First-principles data

Crystal & Space group & Functional & HSE06 ΔE$_{ads}$(N) [eV] \\
\hline
Nb$_{5}$In$_{2}$(107) surface & I4/mmm, No. 139 & the study of adsorption in HSE06 (starting from r²SCAN's structures) & -2.83 \\
HfTiCu(110) surface & P4/nmm, No. 129 & the study of adsorption in HSE06 (starting from r²SCAN's structures) & -3.60 \\